Computed values

Calculations on ordered Hf0.25Ti0.75Fe (P4/mmm, No. 123) with r2SCAN yield a net moment of 0.00 μB per atom.
Calculations on Hg3PuS2Cl6 (C2/m, No. 12) with r²SCAN+rVV10 yield a net moment of 0.33 μB per atom.
Calculations on Zr4CoNi3 (Pmm2, No. 25) with r2SCAN yield a net moment of 0.00 μB per atom.
With r2SCAN, we obtain for BaRhTaO6 (P312, No. 149) a net moment of 0.00 μB per atom.